## Co-for-Al substitution at the CSL interface of CoAl(110) and 3C-SiC(111) (Si-terminated), one antisite in an interface area of 0.90 nm², surface-cell ratio 8:11, relative rotation 12.4°, mismatch accommodated in SiC (3.1%, -3.3%)
RPBE results
remark: not checked against measurements; an idealized interface, with no sites tried inside the SiC; the host has moments that may be an artifact; the interface was relaxed in a higher electronic state
solute binding energy at the most stable site relative to a substitutional site in bulk CoAl, negative if bound: -0.70 eV